Simulation summary

a-In–Ga–Zn–O with cation ratio In:Ga:Zn = 5:1:6, O atom (bonded to 3 In and 1 Zn; 3.88 Å from the defect) at an O vacancy holding one H (charge +1; as H on metal; the missing O was bonded to 4 In; nearest metals In at 1.9 Å, In at 2.3 Å, In at 2.3 Å, In at 2.4 Å and In at 3.8 Å) | LAK on r2SCAN geometries (remark: such values missed their lab check; a learned potential made the glass) | ¹⁷O quadrupole coupling constant (C_Q) -0.53 MHz
a-In–Ga–Zn–O with cation ratio In:Ga:Zn = 2:1:1, O atom (bonded to 2 In, 1 Ga and 1 Zn at 1.90 to 2.40 Å), defect-free quenched configuration #7 | r2SCAN with semicore states (remark: such values missed their lab check; a learned potential made the glass) | ¹⁷O quadrupole coupling constant (C_Q) 2.88 MHz
amorphous In2O3, O atom (bonded to 4 In at 2.08 to 2.34 Å), defect-free, quenched sample 4 | HSE06 on r2SCAN geometries (remark: such values missed their lab check; a learned potential made the glass) | ¹⁷O quadrupole coupling constant (C_Q) 2.88 MHz
melt-quenched amorphous InGaZnO4 (quench rate 3 K/ps), O atom (bonded to 1 In and 2 Ga; to 2 In and 1 Ga without the defect; 2.84 Å from the defect) at interstitial H (charge -1; as H on metal; nearest metals In at 1.8 Å, Ga at 2.1 Å, Ga at 2.6 Å, Ga at 2.8 Å and Ga at 2.8 Å) | HSE06 on r2SCAN geometries (remark: such values missed their lab check; a learned potential made the glass; usually not the lowest form at this charge; includes a lasting rearrangement of the glass) | ¹⁷O quadrupole coupling constant (C_Q) 2.92 MHz